First-principles data

EtOH adsorbed on Ge(111), with one H on each top Ge atom, coverage 0.80 per nm², intact by r²SCAN+rVV10 → sum of the net atomic Bader charges over the adsorbate -0.02 e, adsorption-induced vacuum level shift 0.01 eV
trifluoroacetylacetone (enol) adsorbed on Si(111), with one H on each top Si atom, coverage 0.87 × 10¹⁴ cm⁻², molecular state by r²SCAN+rVV10 (remark: at best metastable, as a reacted form is lower in r2SCAN+rVV10) → sum of the net atomic Bader charges over the adsorbate -0.02 e, adsorption-induced vacuum level shift -0.23 eV
Ni-terminated δ-Ni2Si(100) (axes b < a < c) precovered with 5.7 CO per nm² with adsorbed atomic C, surface cell area 1.05 nm² by rev-vdW-DF2 → Bader net charge Q_ads -1.14 e, adsorption-induced work function change -0.07 eV, highest harmonic wavenumber of the adsorbate 719 1/cm
RuF5 adsorbed on Al-terminated RuAl(100) precovered with 5.6 CH3 per nm², 1.07 nm² cell by rev-vdW-DF2 (remark: the layer rearranges into a higher form than its reference, and a lower one may exist) → Bader net charge Q_ads -2.82 e, adsorption-induced work function change 1.30 eV, highest harmonic wavenumber of the adsorbate 584 1/cm
W(NtBu)2(NMe2)2 adsorbed on 4H-SiC(0001), with one H on each top Si atom, coverage 0.64 per nm², intact by r²SCAN+rVV10 → sum of the net atomic Bader charges over the adsorbate -0.02 e, adsorption-induced vacuum level shift -0.10 eV
SiH2Cl2 adsorbed on the Si-terminated (011) surface of MnP-type RhSi (axes b < a < c) with 8.8 Cl per nm² adsorbed beforehand, surface cell area 1.58 nm² by rev-vdW-DF2 → Bader net charge Q_ads 0.01 e, adsorption-induced work function change 0.15 eV, highest harmonic wavenumber of the adsorbate 2221 1/cm
cyclo[CCHCHCHCH] adsorbed on Si-terminated NiSi2(111) precovered with 5.2 CH3 per nm², surface cell area 1.15 nm² by rev-vdW-DF2 → Bader net charge Q_ads -1.48 e, adsorption-induced work function change -0.36 eV, highest harmonic wavenumber of the adsorbate 3107 1/cm
SiH3Cl adsorbed on Si-terminated CoSi2(111) precovered with 3.4 (EtCp) per nm², surface cell area 1.49 nm² by rev-vdW-DF2 (remark: the layer has a lower arrangement that the search missed) → Bader net charge Q_ads -0.02 e, adsorption-induced work function change 0.36 eV, highest harmonic wavenumber of the adsorbate 2224 1/cm